PBEsol gives the band of the Si-O stretch of O bonded to Hf and Si (mixed with the Hf-O stretch of O bonded to Hf and Si; one mode per cell) at the reacting site before the step O-HfI3* + H2O → O-HfI2(OH)* + HI (earlier: HfI4 binds at O-H and loses I as HI) on hydroxylated (101) face of α-cristobalite SiO2 with 4.9 OH nm⁻² present as single silanols (1.6 nm² surface cell) (remark: such values missed their lab check in r2SCAN+rVV10) a harmonic wavenumber of 995 cm-1.

PBEsol predicts that the band of the symmetric Mo-O stretch of O bonded to Mo (one mode per cell) at the reacting site after the step O-H* + MoO2Cl2 → O-MoO2Cl* + HCl on OH-terminated 4H-SiC(0001) (one OH per surface Si atom) (1.0 nm² surface cell) (remark: an idealized termination; the product may have lower forms) has a harmonic wavenumber of 1009 cm-1.

r²SCAN+rVV10 predicts that the band of the bend of OH bonded to Ga (the higher in wavenumber of 2 such; one mode per cell) at the reacting site after the step O-H* + O-AlMe2* → (O)2AlMe* + CH4 (earlier: AlMe3 monomer binds at O-H and loses Me as CH4) on amorphous InGaZnO4 surface model (OH coverage = 6.9 nm⁻²) (1.2 nm² surface cell) (remark: such values missed their lab check in r2SCAN+rVV10; one small patch, and a learned potential made the glass; noisy force constants; the product may have lower forms) has a harmonic wavenumber of 979 cm-1 and a harmonic wavenumber with D in place of H of 729 cm-1.

r²SCAN+rVV10 predicts that a gain peak (mostly the antisymmetric deformation of CH3 bonded to N; the highest in wavenumber of 3 such) in the infrared difference spectrum (after less before, reacting groups only, field normal to the surface, 20 cm-1 line width) of the step O-H* + Hf(NMe2)4 → O-Hf(NMe2)3* + HNMe2 on β-phase Si3N4 (0001) surface with areal densities of 6.0 OH/nm² and 6.0 NH/nm² (1.5 nm² surface cell) (remark: such values missed their lab check in r2SCAN+rVV10; the product may have lower forms) has a harmonic wavenumber of 1511 cm-1.

r²SCAN gives a H interstitial next to a H interstitial (H_{i}–H_{i}) in bromellite (BeO) (charge 0, C3v symmetry, local vibrational mode: the highest of 3, mainly a stretch of H-H) a harmonic wavenumber of 4849 cm-1 and a harmonic wavenumber (D in place of H at both of the defect's H) of 3431 cm-1.

PBEsol at r²SCAN's lattice gives N on O's site next to Sc on Hf's site in HfZrO4 (Pc) (polar orthorhombic phase, Hf and Zr in alternate (001) planes, charge +2, at a 3-fold site of O, C1 symmetry, local vibrational mode: the only one) (remark: its lab check passed, but had no case like this) a harmonic wavenumber of 934 cm-1.

r²SCAN predicts that a P substitutional on N next to a missing N atom (P_{N}–v_{N}) in wurtzite GaN (P63mc) (charge +3, Cs symmetry, local vibrational mode: the 2nd highest of 3, in a phonon gap) (remark: its lab check passed, but had no case like this) has a harmonic wavenumber of 430 cm-1.

PBEsol predicts that the band of the scissor of CH2 bonded to N and Ru (mixed with the umbrella of CH3 bonded to N; one mode per cell) at the reacting site after the step NMe2* → MeN=CH2* + H* (earlier: NMe2 is adsorbed alone) on uncovered (0001) face of ruthenium (1.0 nm² surface cell) (remark: such values missed their lab check in r2SCAN+rVV10; the product may have lower forms) has a harmonic wavenumber of 1375 cm-1.

PBEsol at r²SCAN's lattice predicts that N on As's site next to interstitial H in zinc-blende GaAs (F-43m) (charge 0, C3v symmetry, local vibrational mode: the 3rd highest of 4, 2-fold degenerate) has a harmonic wavenumber (64-site cell, one k-point) of 440 cm-1.

PBEsol gives the band of the Si-O stretch of O bonded to Mo and Si (mixed with the symmetric Mo-O stretch of O bonded to Mo and Si; the higher in wavenumber of 2 such; one mode per cell) at the reacting site after the step O-H* + O-MoO2Cl* → (O)2MoO2* + HCl (earlier: MoO2Cl2 binds at O-H and loses Cl as HCl) on Si(100)-2×1 saturated with one OH and one H per dimer (OH groups aligned on one side of the row) (1.2 nm² surface cell) (remark: the product may have lower forms) a harmonic wavenumber of 816 cm-1.

PBEsol at r²SCAN's lattice predicts that As on C's site next to interstitial C in C (Fd-3m) (charge +2, C1 but nearly Cs symmetry, local vibrational mode: the highest of 3 found about its light atoms, mainly a stretch of C-C) has a harmonic wavenumber of 1828 cm-1.

HSE06 predicts that B on the N site next to a H interstitial (B_{N}–H_{i}) in hexagonal BN (at the measured lattice, charge 0, Cs symmetry, local vibrational mode: the only one, mainly a stretch of B-H) has a harmonic wavenumber of 2348 cm-1.

rev-vdW-DF2 predicts that the band of the bend of CH bonded to two C and O (mixed with the C-C stretch of CH3 bonded to C; the lower in wavenumber of 2 such; one mode per cell) at the reacting site after the step AlMe2(OiPr) → AlMe(OiPr)* + Me* on bare Mo(110) (1.1 nm² cell) (remark: such values missed their lab check in r2SCAN+rVV10; the product may have lower forms) has a harmonic wavenumber of 1264 cm-1.

r²SCAN predicts that a Si substitutional on La next to a H interstitial (Si_{La}–H_{i}) in A-La2O3 (charge 0, Cs symmetry, local vibrational mode: the highest of 7) has a harmonic wavenumber of 1105 cm-1, a harmonic wavenumber (70-site cell, one k-point) of 1091 cm-1 and a harmonic wavenumber (D in place of the defect's H) of 794 cm-1.

PBEsol at r²SCAN's lattice gives C on O's site next to C on O's site in α-Al2O3 (R-3c) (charge 0, C1 symmetry, local vibrational mode: the only one, mainly a stretch of C-C) (remark: its lab check passed, but had no case like this) a harmonic wavenumber of 1203 cm-1.

r²SCAN gives S on a lattice site (S_{Ge}) in diamond-cubic Ge (at the measured lattice, charge 0, C3v symmetry, local vibrational mode: the only one, 2-fold degenerate) (remark: the structure may be metastable in r2SCAN; may depend on the cell's size and k-points) a harmonic wavenumber of 301 cm-1.

HSE06 at r²SCAN's lattice predicts that a Si substitutional on Zr next to a Ta substitutional on Zr (Si_{Zr}–Ta_{Zr}) in monoclinic ZrO2 (P21/c) (charge +1, C1 symmetry, local vibrational mode: the 2nd highest of 2, mainly a stretch of O-Si) (remark: its lab check passed, but had no case like this) has a harmonic wavenumber of 875 cm-1.

r²SCAN+rVV10 predicts that the band of the antisymmetric deformation of CH3 bonded to N (4 modes per cell) at the reacting site after the step SiMe3(NMe2) → SiMe3* + NMe2* on uncovered (110) face of copper (1.1 nm² surface cell) (remark: such values missed their lab check in r2SCAN+rVV10; the product may have lower forms) has a harmonic wavenumber (intensity-weighted mean) of 1486 cm-1 and a harmonic wavenumber with D in place of H of 1075 cm-1.

rev-vdW-DF2 gives the band of the O-H stretch of OH bonded to Hf (one mode per cell) at the reacting site before the step O-H* + TiCl4 → O-TiCl3* + HCl on hydroxylated monoclinic HfO2(-111), with 2.3 terminal OH and 2.3 bridging OH per nm² (1.3 nm² cell) (remark: such values missed their lab check in r2SCAN+rVV10) a harmonic wavenumber of 3684 cm-1.

rev-vdW-DF2 gives the band of the rock of CH3 bonded to Si (mixed with the antisymmetric Si-C stretch of CH3 bonded to Si; the 2nd highest in wavenumber of 3 such; 2 modes per cell) at the reacting site after the step SiMe3(NMe2) → SiMe3* + NMe2* on bare InAs(110) (1.6 nm² cell) (remark: the product may have lower forms) a harmonic wavenumber (intensity-weighted mean) of 735 cm-1.

r²SCAN predicts that Al on Ti's site next to N on O's site in anatase TiO2 (I41/amd) (charge +4, C1 symmetry, local vibrational mode: the 2nd highest of 4, an asymmetric O-N-O stretch) (remark: its lab check passed, but had no case like this; the structure may be metastable in r2SCAN) has a harmonic wavenumber of 1250 cm-1, a harmonic wavenumber (¹⁵N in place of ¹⁴N at the defect's N) of 1224 cm-1 and a harmonic wavenumber (¹⁸O in place of ¹⁶O at an O 1.27 Å from the defect's N) of 1231 cm-1.

r²SCAN gives a P substitutional on Si next to a missing O atom (P_{Si}–v_{O}) in zircon-type HfSiO4 (charge -3, C1 symmetry, local vibrational mode: the only one, mainly a stretch of O-P, in a phonon gap) (remark: its lab check passed, but had no case like this; may lie within the host's longitudinal optical band) a harmonic wavenumber of 708 cm-1.

HSE06 at r²SCAN's lattice predicts that a B substitutional on Al next to a Mg substitutional on Al (B_{Al}–Mg_{Al}) in wurtzite AlN (P63mc) (charge 0, Cs symmetry, local vibrational mode: the 3rd highest of 3, mostly of atoms other than the defect's B, in a phonon gap) (remark: its lab check passed, but had no case like this) has a harmonic wavenumber of 604 cm-1.

r²SCAN gives interstitial F next to a H interstitial (F_{i}–H_{i}) in alpha-CaF2 (charge 0, C3v symmetry, local vibrational mode: the highest of 4, mainly a stretch of F-H) (remark: rough, as the stretch pulls hard on its neighbours) a harmonic wavenumber of 2619 cm-1 and a harmonic wavenumber (D in place of the defect's H) of 1911 cm-1.

PBEsol at r²SCAN's lattice predicts that an Al substitutional on Zn next to a Mg substitutional on Zn (Al_{Zn}–Mg_{Zn}) in wurtzite ZnO (P63mc) (charge +1, Cs symmetry, local vibrational mode: the highest of 9) (remark: its lab check passed, but had no case like this) has a harmonic wavenumber of 674 cm-1.

PBEsol at r²SCAN's lattice predicts that a Si substitutional on B next to a H interstitial (Si_{B}–H_{i}) in c-BAs (charge 0, C3v symmetry, local vibrational mode: the 2nd highest of 4, a bend or wag of H across its bond to Si, 2-fold degenerate) has a harmonic wavenumber (64-site cell, one k-point) of 1045 cm-1.